{"compound": "rhombohedral cesium hexafluoroaurate(11-20) surface", "space_group": "R-3m", "system": "16.1 Å slab", "method": "HSE12", "remark": "doubtful: it includes the strain energy of another functional's geometry", "surface energy [J/m2]": 0.07}
{"compound": "Cu2Al3", "space_group": "P-3m1", "system": "Ag substituting for Al (11-fold site), 1 in 18", "method": "DFT-HSE06", "mean density of states in a window of roughly ±0.4 eV centred on E_F [states/eV per atom]": 0.217}
{"compound": "trigonal silver hydrogen phosphate", "space_group": "P3₁12", "system": "Pt at the Ag position (5-fold site), 1 in every 6 substituted", "method": "MACE-MPA-0 (machine-learned potential)", "substitution energy [eV]": 1.27}
{"compound": "rhombohedral sodium yttrium chloride", "space_group": "R-3", "method": "PET-MAD-S 1.6+D3(BJ) (machine-learned potential)", "formation energy [eV/atom]": -2.38}
{"compound": "Ca8As4BrClI2", "space_group": "P2/m", "method": "DFT-PBEsol", "hole effective mass (harmonic mean over directions) [m_e]": 0.547}
{"compound": "tetragonal Au₂Cu₂SnBi", "space_group": "I4mm", "method": "DFT-PBEsol", "mean density of states in a window of roughly ±0.2 eV centred on E_F [states/eV per atom]": 0.312}
{"compound": "monoclinic CaYO₂Cl", "space_group": "C2/m", "method": "TM", "calculated lowest direct bandgap [eV]": 3.990}
{"compound": "hexagonal UPdSn", "space_group": "P6₃/mmc", "method": "DFT-r2SCAN", "mean density of states in a window of roughly ±0.2 eV centred on E_F [states/eV per atom]": 0.684, "electron spin polarization in an energy window around E_F [%]": 40.39, "maximum site-projected spin moment [Bohr magnetons]": 2.500, "experimental value": "UPdSn (GaGeLi type, P63mc): ordered moment = 2 μB (for U, approximate value)"}